SrIr2GaGe [P4/nmm]; r2SCAN meta-GGA (remark: metallic, and in good metals electrons carry most of the heat); Pugh's ductility index (B/G): 2.50; compressional wave velocity: 4.37 km s⁻¹; vt: 2.23 km s⁻¹; average elastic wave velocity vm: 2.50 km s⁻¹; TD: 280 K; amorphous limit of the lattice thermal conductivity: 0.70 W m⁻¹ K⁻¹
Ba2BiFeO6 [#225]; r²SCAN+U; Pugh's ductility index (B/G): 1.68; compressional wave velocity: 5.82 km s⁻¹; vt: 3.35 km s⁻¹; average elastic wave velocity vm: 3.72 km s⁻¹; TD: 458 K; amorphous limit of the lattice thermal conductivity: 1.2 W m⁻¹ K⁻¹